- gas-phase reaction SiF(OCH₃)₃ + CH₃OH → Si(OCH₃)₄ + HF: PBE0-D3(BJ)//ωB97X-D3(BJ) (remark: the same calculation in ωB97M-V missed its lab check on activation energies) activation enthalpy at 298 K relative to the separated reactants on the singlet surface 86.8 kJ mol⁻¹